Simulation summary

formula & functional & remark & rate constant kex(25 °C) per path for exchange with a surface atom [s⁻¹] & rate constant kex(100 °C) per path for exchange with a surface atom [s⁻¹] & rate constant kex(250 °C) per path for exchange with a surface atom [s⁻¹] & rate constant kex(400 °C) per path for exchange with a surface atom [s⁻¹] \\
\hline
a single Mo adatom on Cu(111) with Mg in a quarter of its top layer & transition-state theory on r²SCAN+rVV10 & not checked against measurements; the added element's arrangement is assumed; the prefactor is assumed, and may be tenfold off & 3.4e-07 & 0.0022 & 47 & 12000 \\